[r²SCAN] am-InGaZnO4, O atom (bonded to 2 In and 2 Zn; 3.74 Å from the defect) at an O vacancy with one H 2.2 Å away (charge -1; as H on metal; the missing O was bonded to 1 Ga and 2 Zn; the metals nearest to the vacant site are Zn at 1.6 Å, Ga at 1.7 Å, Zn at 1.7 Å, Zn at 2.7 Å and Zn at 3.3 Å) (remark: not checked against measurements; a learned potential made the glass; it may ionize in a larger cell; metals trap two of the electrons, and in HSE06 such forms are almost never as stable as charge +1; without the cell's charged background, about 0.2 eV higher per unit of positive charge; with the core hole its sign may differ): initial-state O 1s core-level shift (CLS) from the mean O binding energy in the defect-free film = -0.46 eV, initial-state contribution to the O 1s binding energy shift, referenced to the same atom with no defect present = -0.07 eV
[r²SCAN] Ga-Zn-O in the amorphous phase (Ga:Zn at. ratio 5:1), O atom (neighbours Ga at 1.81 Å (which has 4 O), Ga at 1.90 Å (3 O), Zn at 1.96 Å (4 O); 3.1 Å from the defect) at an O vacancy (charge 0; the missing O was bonded to 3 Ga; nearest metals Ga at 1.5 Å, Ga at 1.5 Å, Ga at 2.4 Å, Ga at 2.9 Å and Ga at 3.3 Å) (remark: not checked against measurements; a learned potential made the glass; with the core hole its sign may differ): initial-state O 1s core-level shift (CLS) from the mean O binding energy in the defect-free film = -0.29 eV, initial-state contribution to the O 1s binding energy shift, referenced to the same atom with no defect present = -0.40 eV
[r²SCAN] amorphous In-Ga oxide (In:Ga = 1:2), O atom (bonded to 2 In and 2 Ga; 3.64 Å from the defect) at interstitial H (charge +1; as a hydroxyl; nearest metals Ga at 2.3 Å, Ga at 2.4 Å, In at 2.5 Å, Ga at 3.0 Å and In at 3.0 Å) (remark: not checked against measurements; a learned potential made the glass; without the cell's charged background, about 0.2 eV higher per unit of positive charge; with the core hole its sign may differ): initial-state O 1s core-level shift (CLS) from the mean O binding energy in the defect-free film = 0.28 eV, initial-state contribution to the O 1s binding energy shift, referenced to the same atom with no defect present = 0.31 eV
[r²SCAN] amorphous In-Ga oxide (In:Ga = 1:5), O atom (bonded to 2 In and 1 Ga; 3.82 Å from the defect) at interstitial H (charge -1; as a hydroxyl; nearest metals Ga at 2.5 Å, In at 2.7 Å, Ga at 2.7 Å, Ga at 2.9 Å and Ga at 2.9 Å) (remark: not checked against measurements; a learned potential made the glass; metals trap two of the electrons, and in HSE06 such forms are almost never as stable as charge +1; without the cell's charged background, about 0.2 eV higher per unit of positive charge; with the core hole its sign may differ): initial-state O 1s core-level shift (CLS) from the mean O binding energy in the defect-free film = -0.48 eV, initial-state contribution to the O 1s binding energy shift, referenced to the same atom with no defect present = 0.06 eV
[r²SCAN] a-In–Ga–Zn–O with cation ratio In:Ga:Zn = 5:1:6, O atom (bonded to 4 In; 2.92 Å from the defect) at an O vacancy (charge 0; the missing O was bonded to 3 In; nearest metals In at 1.5 Å, In at 2.2 Å, In at 2.6 Å, In at 3.5 Å and Zn at 3.5 Å) (remark: not checked against measurements; a learned potential made the glass; includes a lasting rearrangement of the glass; with the core hole its sign may differ): initial-state O 1s core-level shift (CLS) from the mean O binding energy in the defect-free film = 0.09 eV, initial-state contribution to the O 1s binding energy shift, referenced to the same atom with no defect present = 0.03 eV
[r²SCAN] a-In–Ga–Zn–O with cation ratio In:Ga:Zn = 1:4:1, O atom (bonded to 3 Ga; to 3 Ga and 1 Zn without the defect; 2.41 Å from the defect) at interstitial H (charge +1; as a hydroxyl; nearest metals Ga at 2.4 Å, Ga at 2.4 Å, Zn at 2.4 Å, Ga at 2.8 Å and Zn at 3.1 Å) (remark: not checked against measurements; a learned potential made the glass; without the cell's charged background, about 0.2 eV higher per unit of positive charge; with the core hole its sign may differ): initial-state O 1s core-level shift (CLS) from the mean O binding energy in the defect-free film = -0.25 eV, initial-state contribution to the O 1s binding energy shift, referenced to the same atom with no defect present = -0.09 eV
[r²SCAN] In-Zn-O in the amorphous phase (In:Zn at. ratio 1:1), O atom (bonded to 3 In and 1 Zn; 3.57 Å from the defect) at an O vacancy holding one H (charge -1; as H on metal; the missing O was bonded to 1 In and 3 Zn; nearest metals Zn at 2.2 Å, Zn at 2.2 Å, Zn at 2.2 Å, In at 2.3 Å and Zn at 2.7 Å) (remark: not checked against measurements; a learned potential made the glass; it may ionize in a larger cell; metals trap two of the electrons, and in HSE06 such forms are almost never as stable as charge +1; without the cell's charged background, about 0.2 eV higher per unit of positive charge; with the core hole its sign may differ): initial-state O 1s core-level shift (CLS) from the mean O binding energy in the defect-free film = -0.16 eV, initial-state contribution to the O 1s binding energy shift, referenced to the same atom with no defect present = -0.02 eV
[r²SCAN] In-Zn-O in the amorphous phase (In:Zn at. ratio 2:1), O atom (bonded to 4 In; 2.88 Å from the defect) at an O vacancy holding one H (charge +1; as H on metal; the missing O was bonded to 3 In; nearest metals In at 2.0 Å, In at 2.3 Å, In at 2.4 Å, In at 3.1 Å and In at 3.2 Å) (remark: not checked against measurements; a learned potential made the glass; the structure isn't a minimum in HSE06; without the cell's charged background, about 0.2 eV higher per unit of positive charge; with the core hole its sign may differ): initial-state O 1s core-level shift (CLS) from the mean O binding energy in the defect-free film = 0.16 eV, initial-state contribution to the O 1s binding energy shift, referenced to the same atom with no defect present = 0.02 eV